Simulation summary

Pt2Si (I4/mmm) by HSE06 → bulk modulus 231 GPa
Zr2TiMo3N6 (P312), point defect O_N, 1 in every 18 substituted by r2SCAN (remark: doubtful: the cells may differ in a second way, such as a distortion that only some of them made, so their differences needn't come from the stated change) → substitution energy -2.03 eV
Pt3Se4Te2 (Cm), sheet, 1 layer by HSE06+D3(BJ) → theoretical band gap 1.47 eV
ZrTaAlC (P63mc), point defect O_C, 25% O doping by r2SCAN → lattice constant a 3.135 Å, lattice constant c 14.51 Å, mean distance from the doped site to its 6 nearest neighbours 2.317 Å, change in volume per atom -1.293 %
Al5P2AsSb2 (R3m) by GAM (remark: doubtful) → mean electronic relative permittivity 9.483, long-wavelength refractive index (mean over directions) 3.079
Ca3Cu2O4Br2 (I4/mmm), free-standing 2D crystal, 1 ML by HSE12s → work function 5.84 eV
Ba2CuZn (Amm2) by LDA → density of states within about 0.2 eV of the Fermi level 0.741 states/eV per atom, mean Fermi velocity 3.871 10⁵ m/s
T2-Ta5B2Si, point defect Si_B (q = 0), 32-atom simulation cell, with respect to the elemental phases by PBEsol → formation energy 0.51 eV
Ca2Mg2CuP3 (P63/mmc), point defect Ca_Mg (q = 0), 48-atom simulation cell, with respect to the elemental phases by PBEsol → formation energy 0.17 eV
La2Ni2Ga (Cmmm), (100) surface, 3.9 Å film by r2SCAN → density of states within about 0.2 eV of the Fermi level 0.718 states/eV per atom
Ni2B(010) surface (Pnma), t_film = 9.6 Å by r2SCAN → theoretical band gap 0.00 eV; vs experimental value: bulk Ni2B (I4/mcm): band gap 0 eV (metallic, no gap)
Pb3Sn3Se2Te4 (C2/m) by MS-B86bl (remark: doubtful: it includes the strain energy of another functional's geometry) → formation energy -0.34 eV per atom
Zr3Fe2Ir (P4/mmm) by PET-OMat-S (machine-learned potential) (remark: without LO-TO splitting) → highest zone-center phonon 230 cm⁻¹
Y5Si3 (Fmmm), point defect Ge_Si (10-fold site), 1 in every 12 substituted by r2SCAN → density of states within about 0.4 eV of the Fermi level 0.972 states/eV per atom
KRb3Al4As4O2 (P1) by r2SCAN → energy of mixing from Rb2Al2As2O and K2Al2As2O in the C2/m structure 2.024 meV/atom
Ta7Cu6 (R-3m), point defect Hf_Ta (12-fold site), 1 in every 28 substituted by PBEsol → substitution energy 0.03 eV
Pb4SnTe5 (I4/mmm) by LDA → hole mass (harmonic mean over directions) 0.115 m_e
V3Cu (Cmmm), (010) surface, 9.7 Å film by HSE06 → work function 4.41 eV
ZrPt2Se4Te2 (P3m1), point defect Zr_Pt (q = 0) (next to 3 Se and 3 Te), 36-atom simulation cell, with respect to the elemental phases by vdW-DF3-opt2 (remark: doubtful: it includes the strain energy of another functional's geometry) → formation energy -1.48 eV
InFe2Co9N3 (P-3m1) by PBEsol → magnetic moment 1.13 μB per atom
β-MoGe2 (I4/mmm), point defect Mn_Ge, 5.56% Mn doping by PBEsol → lattice constant a 3.288 Å, lattice constant c 8.224 Å, mean distance from the doped site to its 10 nearest neighbours 2.692 Å, change in volume per atom -0.089 %
TiIrGe (P-62c), Hf substituting for Ti, 1 in 12 by PBEsol → density of states within about 0.4 eV of the Fermi level 0.450 states/eV per atom
Hf2Ta3Si4(100) surface (P21/c), t_film = 12.8 Å by r2SCAN → mean distance to the nearest neighbour 2.548 Å, distance between the film's outermost nuclei 11.84 Å, shortest distance between two atoms 2.379 Å
orthorhombic CuGeO3 by LDA+U (remark: not the ground state) → magnetic moment 0.20 μB per atom
K3ScTa2O9 (P-3m1), point defect W_Ta, 25% W doping by WC → density of states within about 0.4 eV of the Fermi level 0.478 states/eV per atom
Cd4ZnS4Te (R3m), (11-20) surface, 6.2 Å film by HSE06 → theoretical smallest direct gap 2.495 eV
MgZr2Sn(100) surface (I4/mmm), t_film = 6.5 Å by r2SCAN → surface energy 1.39 J/m²
TiSnPt2S8 (P2/m), point defect Rh_Pt (site 1 of 2), 1 in every 4 substituted by HSE06 → theoretical gap between filled and empty levels 0.000 eV
SrBi2O4 (C2/m) by LDA (remark: doubtful: it includes the strain energy of another functional's geometry) → formation energy -1.96 eV per atom
Hf4ZrS8Te2, point defect V_S (q = 0) (site 2 of 4) in a sheet, 30-atom simulation cell, with respect to the elemental phases by LDA (remark: doubtful: it includes the strain energy of another functional's geometry) → formation energy 3.52 eV
Heusler ScCu2Ga (Fm-3m), (110) surface, 4.3 Å film by r2SCAN+SOC → theoretical band gap 0.00 eV
TiPd4Al3 (R-3m), point defect Al_Ti (q = 0), 32-atom supercell by PBEsol → density of states within about 0.4 eV of the Fermi level 0.511 states/eV per atom